{"formula": "Ru(chd)(CO)3* → Ru(cyclo[CH2CHCHCHCHCH])(CO)3* + H* (chd = 1,3-cyclohexadiene) on Ru(10-15) with a preadsorbed NH layer of 5.9 per nm²", "case": "1.69 nm² cell, chd: 1,3-cyclohexadiene", "xc": "r2SCAN+rVV10//rev-vdW-DF2", "remark": "the same calculation in rev-vdW-DF2 missed its lab check on clean surfaces' barriers; the layer rearranges into a higher form than its reference, and a lower one may exist; an adsorbed state may be short-lived; the search may have missed a lower arrangement of the layer; DFT didn't follow the whole path", "barrier height from the adsorbed reactant to the transition state [eV]": 1.41}
{"formula": "reaction Rh(CH2CHCHCH2)(Cp)* → Rh(CH2CHCHCH2)* + (Cp)* on Rh(100)", "xc": "optB88-vdW//rev-vdW-DF2", "remark": "the same calculation in rev-vdW-DF2 missed its lab check; an adsorbate's ring lies on the surface, and has nearly left its metal; it probably has a faster way to split", "barrier height from the adsorbed reactant to the transition state [eV]": 0.59}